When monoclinic Sc3HfTiN4 (No. 12) is calculated with r2SCAN meta-GGA, the ΔE_f is -1.86 eV atom⁻¹.
We ran MACE-MPA-0 (machine-learned potential) on Zr2TiPt9 (P-3m1) and found that its Voigt–Reuss–Hill shear modulus is 99.18 GPa, its isotropic Young's modulus in the Voigt–Reuss–Hill (VRH) scheme is 261.6 GPa, its highest zone-center phonon frequency of the computed cell is 215.9 1/cm, its TiPt3–ZrPt3 mixing energy (Pm-3m endmembers as reference) is 9.768 meV per atom, its polycrystalline Poisson's ratio ν (Hill average) is 0.319 and its isotropic aggregate V_P is 4.688 km/s.
When a neutral Rh monovacancy in rhombohedral La2Rh3Au (No. 166) (periodic cell with 24 atoms) is calculated with r2SCAN+SOC, the DOS near E_F (about ±0.4 eV) is 0.627 states/eV per atom.
We ran r2SCAN meta-GGA on Fe at the Al position (next to 8 Al and 4 W) in tetragonal W4PtCuAl10 (No. 139) (with 10% iron) and found that its DOS near E_F (about ±0.4 eV) is 0.432 states/eV per atom, its DOS spin polarization near E_F is -9.39 %, its cell spin magnetic moment is 4.769 μB and its largest on-site spin moment is 3.116 μB.
We ran optB86b-vdW on Ge substituting for C in Sc2C (P-3m1) (11.1% Ge) and found that its DOS near E_F (about ±0.4 eV) is 0.876 states/eV per atom.
When neutral Pt on the Ag site in orthorhombic MgPtPdAg (No. 47) (32-atom cell, chemical potentials of the pure elements) is calculated with HSE06 hybrid DFT (remark: doubtful: it includes the strain energy of another functional's geometry), the formation energy is -0.24 eV.
When a (100) slab of monoclinic GeSi2 (No. 11) (H-terminated 11.0 Å slab) is calculated with SevenNet-0 (machine-learned potential), the excess energy per unit surface area vs. the bulk and free H2 molecules is 0.467 J m-2.
We ran r2SCAN+D3(BJ) on a sheet of ZrSnS2Se2 (Pmn21) (2 layers) and found that its ionization energy is 6.51 eV.